PBE gives IrPdGe (P4/nmm) an average DOS within approximately ±0.4 eV of the Fermi level of 0.656 states/eV per atom. AM05 predicts that Si$_{4}$Ge$_{3}$C (P$\bar{4}$3m, #215) has an average DOS within approximately ±0.4 eV of the Fermi level of 0.095 states/eV per atom. r2SCAN gives AuAl$_{7}$Sc$_{8}$ (Fd$\bar{3}$m, #227) (well-separated dopants) an average DOS within approximately ±0.4 eV of the Fermi level of 0.589 states/eV per atom. r2SCAN gives a bismuth-on-tin substitution in SnCu$_{3}$ (P6$_{3}$/mmc, #194) (1 out of 6) an average DOS within approximately ±0.4 eV of the Fermi level of 0.255 states/eV per atom. PBEsol gives Al$_{2}$Zn (P$\bar{3}$m1, #164) ((0001) biaxial strain ε = -3% (a {111} plane of the underlying cubic structure)) an average DOS within approximately ±0.4 eV of the Fermi level of 0.352 states/eV per atom. PBE gives Fe$_{2}$CdSr$_{2}$BaO$_{6}$ (Cm, #8) an average DOS within approximately ±0.4 eV of the Fermi level of 0.322 states/eV per atom, a spin polarisation near the Fermi level of -45.73 % and a maximum local spin moment of 2.910 μB. PBEsol gives ordered Sn$_{0.5}$Ge$_{0.5}$ (Pm, #6) an average DOS within approximately ±0.4 eV of the Fermi level of 0.098 states/eV per atom. revTPSS predicts that L12 GaPt$_{3}$ has an average DOS within approximately ±0.4 eV of the Fermi level of 0.597 states/eV per atom. AM05 gives N substituting for C (next to 3 Si and 1 Ta) in TaSiC2 (P63mc) (6.25% N) an average DOS within approximately ±0.4 eV of the Fermi level of 0.390 states/eV per atom. r2SCAN gives ordered Sn$_{0.25}$Ge$_{1.75}$C (Cm, #8) an average DOS within approximately ±0.4 eV of the Fermi level of 0.115 states/eV per atom. PBE gives a hafnium-on-zirconium substitution in ordered Zr$_{0.5}$Ti$_{0.5}$Si (Pmc2$_{1}$, #26) (25% Hf substitution) an average DOS within approximately ±0.4 eV of the Fermi level of 0.380 states/eV per atom. PBEsol gives Si2CGe (P3m1) an average DOS within approximately ±0.4 eV of the Fermi level of 0.178 states/eV per atom.